DFT results

ordered HfSe1.5S0.5 (space group P-3m1) by r2SCAN+rVV10 => electron density of states mass 1.1 m_e, effective density of conduction states at 300 K 2.8e+19 per cm³, distance to the next conduction band 0.00 eV, hole mass 0.52 m_e, hole density of states mass 2.0 m_e, effective density of valence states at 300 K 7e+19 per cm³
ZrO2 (space group P4/nbm) by r²SCAN => electron density of states mass 2.1 m_e, effective density of conduction states at 300 K 7.7e+19 per cm³, distance to the next conduction band 0.00 eV, hole mass 2.6 m_e, hole density of states mass 11 m_e, effective density of valence states at 300 K 8.7e+20 per cm³